DFT results

Calculations on rhombohedral YSb₃Se₆ (No. 160) with r²SCAN+D4 yield a density ρ of 5.57 g/cc and an E_hull (compound itself excluded from the hull) of 40 meV per atom.
Calculations on triclinic RuBr₂Cl₆ (No. 2) with r²SCAN yield a density ρ of 2.91 g/cc, an E_hull (compound itself excluded from the hull) of 0 meV per atom and an atomization energy per atom of 2.30 eV per atom.
Calculations on tetragonal CsNi₂Te₂ (No. 139) with r²SCAN yield a density ρ of 6.30 g/cc, an E_hull (compound itself excluded from the hull) of 39 meV per atom, an atomization energy per atom of 3.38 eV per atom and a D(E_F) of 0.36 per eV per atom.
Calculations on monoclinic LiScSe₂ (No. 12) with r²SCAN+D4 yield a density ρ of 4.32 g/cc and an E_hull (compound itself excluded from the hull) of 38 meV per atom.
With r²SCAN, we obtain for CsAg2F5 (C2/c) a density ρ of 4.97 g/cc, an E_hull (compound itself excluded from the hull) of 34 meV per atom and an atomization energy per atom of 3.12 eV per atom.
Calculations on cubic BaSrNbMoO₆ (No. 216) with r²SCAN yield a density ρ of 6.31 g/cc and an atomization energy per atom of 6.21 eV per atom.
Calculations on monoclinic Ca₃Sn₅ (No. 11) with r²SCAN yield a density ρ of 4.88 g/cc, an E_hull (compound itself excluded from the hull) of 65 meV per atom, an atomization energy per atom of 3.35 eV per atom and a D(E_F) of 0.22 per eV per atom.
Calculations on CuTaO3 (R-3c) with r²SCAN yield a density ρ of 8.83 g/cc, an E_hull (compound itself excluded from the hull) of 81 meV per atom and an atomization energy per atom of 6.31 eV per atom.
With r²SCAN+rVV10, we obtain for Mg2PdF6 (P-31m) a density ρ of 4.06 g/cc, an E_hull (compound itself excluded from the hull) of 144 meV per atom and an atomization energy per atom of 4.40 eV per atom.
Calculations on α-ThNi₂P₂ with r²SCAN yield a density ρ of 8.62 g/cc, an E_hull (compound itself excluded from the hull) of -56 meV per atom, an atomization energy per atom of 5.52 eV per atom and a D(E_F) of 0.48 per eV per atom.
With r²SCAN, we obtain for CaFe2Si2 (I4/mmm) a density ρ of 4.37 g/cc, an atomization energy per atom of 4.50 eV per atom and a D(E_F) of 0.37 per eV per atom.
Calculations on Li5Mn6N6 (C2/m) with r²SCAN yield a density ρ of 3.94 g/cc, an atomization energy per atom of 3.84 eV per atom and a D(E_F) of 0.144 per eV per atom.